First-principles data

We ran PBE+D3(BJ) on a sheet of β-PbO in Pbcm (2 layers) (remark: doubtful) and found that its hole mass (harmonic mean over directions) is 1.754 m_e.

We ran PBE on CdMgGe₂O₆ in R3 and found that its hole mass (harmonic mean over directions) is 2.206 m_e.

When AlGa₅SbAs₅ in P2 is calculated with LDA (remark: doubtful: the gap is so narrow that the bands may be inverted), the hole mass (harmonic mean over directions) is 0.064 m_e.

When a two-dimensional crystal of MoWS₂Se₂ in Pm (N = 2 layers) is calculated with GLLB-SC, the hole mass (harmonic mean over directions) is 1.272 m_e.

When Pb₂GeSi₉C₁₂ in P3m1 is calculated with PBEsol, the hole mass (harmonic mean over directions) is 0.640 m_e and the energy of mixing from PbSi3C4 and GeSi3C4 in the P-43m structure is 5.696 meV/atom.

We ran rSCAN on Cu2WS2Se2 in Fmm2 and found that its hole mass (harmonic mean over directions) is 0.702 m_e.

When a two-dimensional crystal of molybdenum trioxide-II (1 ML) is calculated with rev-vdW-DF2, the hole mass (harmonic mean over directions) is 1.194 m_e.

When TiGeN₂O in Cc is calculated with PBEsol, the hole mass (harmonic mean over directions) is 1.872 m_e and the energy of mixing from Ti2N2O and Ge2N2O in the Cmc21 structure is 33.29 meV/atom.

When Al₂NP in Pmn2₁ is calculated with LDA (remark: doubtful: the gap is so narrow that the bands may be inverted), the hole mass (harmonic mean over directions) is 0.353 m_e.

When Cu₂KRbO₄ in Amm2 is calculated with PBEsol (remark: doubtful), the hole mass (harmonic mean over directions) is 2.406 m_e.

When Sn₄Pt₃PdTi₄ in P-43m is calculated with AM05, the hole mass (harmonic mean over directions) is 0.797 m_e.

We ran PBE on GaInAl₂O₆ in R3 (remark: doubtful) and found that its hole mass (harmonic mean over directions) is 1.655 m_e.

We ran LDA on AlInO₃ in C2/m (remark: doubtful) and found that its hole mass (harmonic mean over directions) is 0.929 m_e.

When a sheet of 2H-CdI2 in P-3m1 (1 layer) is calculated with LAK, the hole mass (harmonic mean over directions) is 0.765 m_e.

We ran PBE on Zn₂CdSSe₂ in Cm and found that its hole mass (harmonic mean over directions) is 0.246 m_e, its shear modulus (Hill average) is 23.80 GPa, its Young's modulus (Hill average) is 62.57 GPa, its Poisson's ratio (Hill average) is 0.315 and its longitudinal speed of sound in a polycrystal is 4.209 km/s.

When Ti₂LaKO₆ in I-42m is calculated with r²SCAN+rVV10 (remark: doubtful), the hole mass (harmonic mean over directions) is 1.255 m_e.